Computed values

DFT-r2SCAN predicts that U2CS in C2/m has an average volume per atom of 18.7 Å^3/atom.
DFT-r2SCAN predicts that Cr2NiS4 in C2/m has an average volume per atom of 16.3 Å^3/atom.